| Compound | Symmetry | Case | Theory | Remark | γ_surf [J/m²] | observed |
|---|---|---|---|---|---|---|
| Hg2ZnTe3 | Imm2 | (010) surface, 6.9 Å film | PBEsol | doubtful: it includes the strain energy of another functional's geometry | 0.21 | - |
| ZrCuInBi(100) surface | P4/nmm | 4.2 Å thick film | optB88-vdW | doubtful: it includes the strain energy of another functional's geometry | 0.72 | - |
| hcp Ag | P63/mmc | (0001) surface, 7.1 Å film | LDA | doubtful: it includes the strain energy of another functional's geometry | 1.20 | Ag (Fm-3m): mean surface energy = 1.14 J/m² |
| IrPdSi2(100) surface | Pmn2_1 | 5.2 Å thick film | PET-OMat-S (machine-learned potential) | - | 1.67 | - |
| alpha-nickel monosulfide(11-20) surface | - | 3.4 Å thick film | LDA | - | 0.55 | - |
| RhPt | R-3m | (10-10) surface, 4.7 Å film | PET-OMat-S (machine-learned potential) | - | 1.92 | - |
| CoFe(100) surface | C2/m | 12.7 Å thick film | PBE | - | 2.54 | - |
| Co2GeSi(001) surface | P2_1 | 4.5 Å thick film | PET-OMat-S (machine-learned potential) | - | 1.72 | - |
| WMo2C3(010) surface | Cm | 8.7 Å thick film | rev-vdW-DF2 | doubtful: it includes the strain energy of another functional's geometry | 3.93 | - |
| calcium iodide(001) surface | Pnnm | 13.7 Å thick film | PBEsol | - | 0.28 | - |
| CaTiO2Te(11-20) surface | P3m1 | 7.3 Å thick film | r2SCAN | doubtful: it includes the strain energy of another functional's geometry | 0.27 | - |
| Ag2CuAl2 | Immm | (010) surface, 7.8 Å film | SevenNet-l3i5 (machine-learned potential) | - | 1.08 | - |
| MnFeNi | P3m1 | (11-20) surface, 4.9 Å film | r2SCAN | doubtful: it includes the strain energy of another functional's geometry | 3.13 | - |
| Cd2ZnS3 | C2 | (100) surface, 6.0 Å film | revPBE | doubtful: it includes the strain energy of another functional's geometry | 0.39 | - |
| InGaAl2N4(11-20) surface | P3m1 | 4.9 Å thick film | AM05 | doubtful: it includes the strain energy of another functional's geometry | 1.83 | - |
| CaAlAs(11-20) surface | P3m1 | 7.9 Å thick film | r2SCAN | doubtful: it includes the strain energy of another functional's geometry | 0.76 | - |